## palladium thorium selenide Pd2ThSe2 [P-3m1, trigonal]
r2SCAN results
magnetic moment: 0.0 μ_B/atom

## HgZn11Ga2Al2S16Cl4 [P-4, tetragonal]
r2SCAN+rVV10 results
elastic shear modulus: 22 GPa
Young's modulus (Y): 54 GPa

## Hf-Al compound HfAl2 [Fd-3m, cubic]
r2SCAN results
formation energy from the elements: -0.5 eV per atom

## Y5Ge4Se14 [P-1, triclinic]
r2SCAN+rVV10 results
bulk modulus K: 29 GPa